First-principles data

CF2⁻ formation by electron attachment to gas-phase COF2 with loss of a neutral oxygen atom | r2SCAN-D4//ωB97X-D3(BJ) (remark: not checked against measurements) | thermochemical threshold energy at 0 K 6.55 eV